Simulation summary

crystal  space group  case  theory  remark  result
beta-Mg2P2O7  C2/m  C on O's site, site 2c at 0 0 0.5  r2SCAN with HSE06 band edges  -  unpaired-electron count n_unp at a net charge of +2 0.00; unpaired-electron count n_unp at a net charge of +1 1; unpaired-electron count n_unp at a net charge of 0 0.00; unpaired-electron count n_unp at a net charge of -1 1; unpaired-electron count n_unp at a net charge of -2 0.00
ordered SrSe0.2S0.8  C2/m, #12  sulfur vacancy, Wyckoff site 4i, x = 0.4, y = 0, z = 0.1  r2SCAN+rVV10 with HSE06 band edges  further charges may be stable  unpaired-electron count n_unp at a net charge of +2 0.00; unpaired-electron count n_unp at a net charge of +1 1; unpaired-electron count n_unp at a net charge of 0 0.00
NaSn2(PO4)3  R-3c, #167  sodium interstitial  r2SCAN with HSE06 band edges  -  unpaired-electron count n_unp at a net charge of +1 0.00; unpaired-electron count n_unp at a net charge of 0 1
Ag6W3O8(TeO3)4  C2/c, #15  silver vacancy, Wyckoff position 8f (0.18, 0.18, 0.98)  r2SCAN with HSE06 band edges  further charges may be stable  unpaired-electron count n_unp at a net charge of 0 1; unpaired-electron count n_unp at a net charge of -1 0.00
PtTeSe4  C2/m, #12  antimony atom occupying a tellurium lattice site  r2SCAN+rVV10 with HSE06 band edges  further charges may be stable  unpaired-electron count n_unp at a net charge of +1 0.00; unpaired-electron count n_unp at a net charge of 0 1
Fr2ZrW3O12  C2, #5  aluminum atom occupying a zirconium lattice site  r2SCAN with HSE06 band edges  further charges may be stable  unpaired-electron count n_unp at a net charge of +2 1; unpaired-electron count n_unp at a net charge of -1 0.00
YSc2In3Se6  C2/m  Se vacancy, site 4i at 0.28 0 0.8  r2SCAN+rVV10 with HSE06 band edges  further charges may be stable  unpaired-electron count n_unp at a net charge of +1 1; unpaired-electron count n_unp at a net charge of 0 0.00
PbIBr  Pnma, #62  tellurium atom occupying an iodine lattice site  r2SCAN+rVV10 with HSE06 band edges  further charges may be stable  unpaired-electron count n_unp at a net charge of +3 0.00; unpaired-electron count n_unp at a net charge of 0 1; unpaired-electron count n_unp at a net charge of -1 0.00
Ag2VO2(AsO4)  P-1, #2  hydrogen interstitial defect  r2SCAN with HSE06 band edges  -  unpaired-electron count n_unp at a net charge of +1 0.00; unpaired-electron count n_unp at a net charge of 0 1
orthorhombic YF3  Pnma  interstitial F  r2SCAN with HSE06 band edges  -  unpaired-electron count n_unp at a net charge of +1 0.00; unpaired-electron count n_unp at a net charge of 0 1; unpaired-electron count n_unp at a net charge of -1 0.00
Ba2HfSe2S2  I4/mmm  K on Ba's site  r2SCAN+rVV10 with HSE06 band edges  further charges may be stable  unpaired-electron count n_unp at a net charge of 0 1; unpaired-electron count n_unp at a net charge of -1 0.00
Sr3WO6  R-3  Cl on O's site, site 18f at 0.03 0.18 0.41  r2SCAN with HSE06 band edges  further charges may be stable  unpaired-electron count n_unp at a net charge of +1 0.00; unpaired-electron count n_unp at a net charge of 0 1
SrAu2S2  I4_1/amd, #141  gold-on-strontium antisite defect  r2SCAN+rVV10 with HSE06 band edges  -  unpaired-electron count n_unp at a net charge of +1 0.00; unpaired-electron count n_unp at a net charge of -1 0.00; unpaired-electron count n_unp at a net charge of -2 1
Sr2Zr7O16  R-3, #148  aluminum atom occupying a zirconium lattice site, Wyckoff position 18f (0.0, 0.37, 0.89)  r2SCAN with HSE06 band edges  -  unpaired-electron count n_unp at a net charge of +2 1; unpaired-electron count n_unp at a net charge of +1 0.00; unpaired-electron count n_unp at a net charge of -1 0.00
ordered CdGe0.5Si0.5As2  I-4, #82  germanium vacancy  r2SCAN+rVV10 with HSE06 band edges  further charges may be stable  unpaired-electron count n_unp at a net charge of +2 0.00; unpaired-electron count n_unp at a net charge of 0 0.00; unpaired-electron count n_unp at a net charge of -3 1
Sr3P4  Fdd2  Si on P's site, site 16b at 0.08 0.5 1.0  r2SCAN+rVV10 with HSE06 band edges  -  unpaired-electron count n_unp at a net charge of +1 0.00; unpaired-electron count n_unp at a net charge of 0 1; unpaired-electron count n_unp at a net charge of -1 0.00
BaGa(BO3)F2  P6_3/m, #176  silicon atom occupying a gallium lattice site  r2SCAN with HSE06 band edges  -  unpaired-electron count n_unp at a net charge of +1 0.00; unpaired-electron count n_unp at a net charge of 0 1; unpaired-electron count n_unp at a net charge of -1 0.00
KAgO  I4/mmm, #139  hydrogen interstitial defect  r2SCAN with HSE06 band edges  -  unpaired-electron count n_unp at a net charge of +1 0.00; unpaired-electron count n_unp at a net charge of 0 1; unpaired-electron count n_unp at a net charge of -1 0.00
CaCuN  P4_2/mmc, #131  carbon atom occupying a nitrogen lattice site  r2SCAN with HSE06 band edges  -  unpaired-electron count n_unp at a net charge of +1 2; unpaired-electron count n_unp at a net charge of -1 0.00
CuAuSe4  P2_1/m, #11  arsenic atom occupying a selenium lattice site, Wyck. 2e, frac. coords [0.57, 0.25, 0.63]  r2SCAN with HSE06 band edges  -  unpaired-electron count n_unp at a net charge of 0 1; unpaired-electron count n_unp at a net charge of -1 0.00
WMoS4  Cmm2  interstitial Mo  r2SCAN+rVV10 with HSE06 band edges  -  unpaired-electron count n_unp at a net charge of +2 0.00; unpaired-electron count n_unp at a net charge of +1 1; unpaired-electron count n_unp at a net charge of 0 0.00; unpaired-electron count n_unp at a net charge of -1 1
LaSb3Te6  P2_1/m, #11  tellurium-on-antimony antisite defect, Wyck. 2e, frac. coords [0.95, 0.25, 0.69]  r2SCAN+rVV10 with HSE06 band edges  -  unpaired-electron count n_unp at a net charge of +1 0.00; unpaired-electron count n_unp at a net charge of 0 1; unpaired-electron count n_unp at a net charge of -1 0.00
SrZrF6  Cmme, #67  zirconium-on-strontium antisite defect  r2SCAN with HSE06 band edges  further charges may be stable  unpaired-electron count n_unp at a net charge of +2 0.00; unpaired-electron count n_unp at a net charge of +1 1; unpaired-electron count n_unp at a net charge of 0 2
BiInTeS2  P2_1/m, #11  nitrogen atom occupying a sulfur lattice site, Wyck. 2e, frac. coords [0.95, 0.25, 0.12]  r2SCAN+rVV10 with HSE06 band edges  -  unpaired-electron count n_unp at a net charge of +1 0.00; unpaired-electron count n_unp at a net charge of 0 1; unpaired-electron count n_unp at a net charge of -1 0.00
CaAlO(BO3)  Ccc2, #37  aluminum-on-boron antisite defect  r2SCAN with HSE06 band edges  -  unpaired-electron count n_unp at a net charge of +1 1; unpaired-electron count n_unp at a net charge of 0 0.00; unpaired-electron count n_unp at a net charge of -1 1
antifluorite K2PtCl6  -  chlorine vacancy  r2SCAN+rVV10 with HSE06 band edges  -  unpaired-electron count n_unp at a net charge of +1 0.00; unpaired-electron count n_unp at a net charge of 0 1; unpaired-electron count n_unp at a net charge of -1 0.00
Mg3Te2Se  Cc  Se vacancy  r2SCAN+rVV10 with HSE06 band edges  further charges may be stable  unpaired-electron count n_unp at a net charge of +2 0.00; unpaired-electron count n_unp at a net charge of 0 0.00; unpaired-electron count n_unp at a net charge of -1 1
Zr2N2Se  P63/mmc  C on N's site  r2SCAN with HSE06 band edges  -  unpaired-electron count n_unp at a net charge of +3 0.00; unpaired-electron count n_unp at a net charge of +2 1; unpaired-electron count n_unp at a net charge of +1 0.00; unpaired-electron count n_unp at a net charge of 0 1; unpaired-electron count n_unp at a net charge of -1 0.00
LiTlHPO3  C2  Tl vacancy  r2SCAN+rVV10 with HSE06 band edges  further charges may be stable  unpaired-electron count n_unp at a net charge of -1 0.00; unpaired-electron count n_unp at a net charge of -2 1
rhombohedral Sb2Te3  R-3m, #166  iron interstitial defect  r2SCAN+rVV10 with HSE06 band edges  further charges may be stable  unpaired-electron count n_unp at a net charge of +2 4; unpaired-electron count n_unp at a net charge of +1 3; unpaired-electron count n_unp at a net charge of 0 2
HfO2  Pca2_1, #29  fluorine atom occupying an oxygen lattice site, crystallographic site 4a located at 0.13, 0.43, 0.36  r2SCAN with HSE06 band edges  -  unpaired-electron count n_unp at a net charge of +1 0.00; unpaired-electron count n_unp at a net charge of 0 1; unpaired-electron count n_unp at a net charge of -1 0.00
MgAu2F8  P2_1/c, #14  lithium atom occupying a magnesium lattice site  r2SCAN with HSE06 band edges  further charges may be stable  unpaired-electron count n_unp at a net charge of 0 1; unpaired-electron count n_unp at a net charge of -1 0.00